DFT results

Formula, Case, Method, Remark, Result
Cu(111) clean surface, "reaction MoO2Cl2 → MoO2Cl* + Cl* (dissociative adsorption), surface supercell of 0.88 nm²", RPBE//r²SCAN+rVV10, not checked against measurements, "reactant adsorption energy (negative if bound) 0.49 eV; E_rxn (product vs. separated reactants) 0.26 eV; reaction energy at the most stable site found, from separated reactants to product 0.18 eV"
uncovered InP(110) surface, "reaction HfCl4 → HfCl3* + Cl* (dissociative adsorption), surface supercell of 1.47 nm²", r²SCAN+rVV10, not checked against measurements, reactant adsorption energy (negative if bound) -1.48 eV; E_rxn (product vs. separated reactants) -1.07 eV
vicinal 4H-SiC(0001) surface with bilayer steps and H termination, "reaction SiH4(g) + H* → SiH3* + H2(g) (exchange with a surface group; the molecule's Si atom gives one of its own H atoms to the leaving group, and takes the surface's) at a surface C atom at a step's edge, surface supercell of 2.62 nm²", r²SCAN+rVV10, not checked against measurements, "reactant adsorption energy (negative if bound) -0.19 eV; reaction energy from separated reactants to separated products 0.38 eV; reaction energy ΔE, separated reactants → adsorbed products (before desorption) 0.36 eV; desorption energy of the gas-phase product 0.02 eV"
H-terminated Si(110) except at the reaction site, "reaction Si2H6(g) → SiH3* + SiH3* (dissociative adsorption) at two bonded surface atoms (bare Si and bare Si), surface supercell of 1.25 nm²", r²SCAN+rVV10, not checked against measurements, reactant adsorption energy (negative if bound) -0.47 eV; E_rxn (product vs. separated reactants) -2.56 eV